r2SCAN+D3(BJ)-ATM predicts that Ga1 Li1 Ti1 Zn1 in Pmmm, no. 47 (on the lattice of MgTiZnGa) has a calculated band-gap energy of 0.00 eV. Experimentally, CuGaSe2 (I-42d) has a band gap of 1.68 eV (chalcopyrite). PBEsol+U gives chalcopyrite CuGaSe2 in I-42d a calculated band-gap energy of 0.49 eV. GAM gives tetragonal TiIr a D(E) averaged from about 0.2 eV below to about 0.2 eV above EF of 0.995 states/eV per atom and a mean Fermi velocity ⟨vF⟩ of 4.068 10⁵ m/s. SevenNet-0 (machine-learned potential) gives BeIn2SiN4 in I-42m a volume of 12.0 A^3/atom.